{"compound": "Mo2MnB2 (molybdenum manganese boride)", "space_group": "P4/mbm", "method": "r2SCAN", "magnetic moment [μB/atom]": 0.00}
{"compound": "Mn2ZnNa8O3F8", "space_group": "P3m1", "method": "r2SCAN+U", "shear modulus [GPa]": 29, "Young's modulus [GPa]": 75}
{"compound": "LaFe5P3 (lanthanum iron phosphide)", "space_group": "Pnma", "method": "r2SCAN", "bulk modulus [GPa]": 114}
{"compound": "TiAlLaSrO6", "space_group": "R3", "method": "r2SCAN", "formation energy [eV/atom]": -3.53}
{"compound": "Ti2CaC14S4", "space_group": "P-1", "system": "double counting: fixed, bands: pbesol, kelvin: 600", "method": "PBEsol+DMFT at 600 K with a fixed double counting, paramagnetic", "paramagnet's gap by DMFT [eV]": 0.0, "mass enhancement by DMFT": 1.83, "electronic heat capacity coefficient γ by DMFT, per formula unit [mJ/(mol K²)]": 47.1, "paramagnet's largest lasting local moment along one axis by DMFT [μB]": 0.72, "largest instantaneous local moment along one axis by DMFT [μB]": 1.62}
{"compound": "BeCN2", "space_group": "Cc", "method": "AFQMC on cohesion (with the RPA's size correction)", "cohesive energy by AFQMC [eV per atom]": 5.69, "share of the cohesive energy that comes from correlation [%]": 37}
{"compound": "Ag3Mn(NO3)F6", "space_group": "P1", "system": "(101) surface, another cut", "method": "r2SCAN", "remark": "may be polar", "surface energy [J/m2]": 0.45}
{"compound": "Bi2Fe3O7", "space_group": "P21", "method": "r2SCAN+rVV10", "volume [Å³/atom]": 13.6}
{"compound": "Ag2CuO4Se", "space_group": "P-1", "method": "r2SCAN+rVV10", "volume [Å³/atom]": 14.3}
{"compound": "Zr2SiSe6", "space_group": "P21/c", "method": "r2SCAN+rVV10", "formation energy [eV/atom]": -1.21}
{"compound": "Ag2CdI4", "space_group": "I-42m", "method": "AFQMC on cohesion (with the RPA's size correction)", "cohesive energy by AFQMC [eV per atom]": 2.30, "share of the cohesive energy that comes from correlation [%]": 45}
{"compound": "MnAl3Ge (manganese aluminum germanide)", "space_group": "I4/mmm", "method": "r2SCAN", "formation energy [eV/atom]": -0.03}